Computed values

- AlN, Sc-Ca pair (Sc_Al–Ca_Al), charge 0, spin 1/2, about C1 symmetry, nucleus: Al with 4 N at 1.85 to 1.93 Å, 1.93 Å from the atom with the most spin: DD-PBE0 on HSE06 geometries (remark: the isotropic part lacks core polarization) isotropic ²⁷Al hyperfine coupling a -20.7 MHz, axial ²⁷Al hyperfine coupling b (A∥ = a + 2b) 0.93 MHz
- α-Al2O3 (space group R-3c), Hf-Hf pair (Hf_Al–Hf_Al), charge -1, spin 1/2, about Ci symmetry, nucleus: Al with 6 O at 1.83 to 1.99 Å, 3.23 Å from the atom with the most spin, mean of 2 alike: HSE06 hybrid DFT (remark: the isotropic part lacks core polarization) isotropic ²⁷Al hyperfine coupling a 20.2 MHz, axial ²⁷Al hyperfine coupling b (A∥ = a + 2b) 0.43 MHz